Simulation summary

Q: What does DFT-r2SCAN give for tetragonal LaNiIrAs₂ in P4/nmm, No. 129?
A: The elastic constant C11 is 205 GPa, the elastic constant C12 is 103 GPa, the elastic constant C13 is 106 GPa, the elastic constant C33 is 212 GPa, the elastic constant C44 is 56.5 GPa and the elastic constant C66 is 47.9 GPa.

Q: What does r²SCAN+rVV10 give for monoclinic La₆PtP₂S₃ in C2/m, No. 12 (remark: metallic, and in good metals electrons carry most of the heat)?
A: The B/G is 2.11, the longitudinal sound velocity vL is 4.57 km/s, the transverse speed of sound is 2.46 km/s, the vm is 2.75 km/s, the TD is 275 K and the minimum phonon thermal conductivity is 0.59 W/(m·K).

Q: What does DFT-r2SCAN give for trigonal Li₆HfZr₂N₆ in P3̄1m, No. 162?
A: The average volume per atom is 10.0 Å³ per atom.

Q: What does DFT-r2SCAN give for monoclinic Sc₆Te₃Se₂S in C2/m, No. 12?
A: The reflectivity at 450 nm is 26 %, the reflectivity at 550 nm is 28 %, the reflectivity at 633 nm is 41 % and the reflectivity at 650 nm is 44 %.

Task: estimate the r²SCAN+rVV10 result for monoclinic Rb₂UNp₂Te₆ in C2/m, No. 12.
Answer: average volume per atom 41.0 Å³ per atom

Q: What does DFT-r2SCAN give for orthorhombic Sr₃In₂Sn₂ in Immm, No. 71?
A: The G is 23.9 GPa, the elastic modulus (E) is 58.7 GPa, the lateral contraction ratio ν is 0.23, the mass density is 5.07 g cm⁻³, the bulk modulus is 35.6 GPa and the A^U is 0.42.

Q: What does r²SCAN+rVV10 give for Sr3As14 in P21/c?
A: The effective mass of electrons is 0.69 m_e.

Q: What does DFT-r2SCAN give for cubic YScNiZn in F4̄3m, No. 216?
A: The G is 26.0 GPa, the elastic modulus (E) is 70.8 GPa, the lateral contraction ratio ν is 0.36, the mass density is 5.66 g cm⁻³, the bulk modulus is 84.6 GPa and the A^U is 0.39.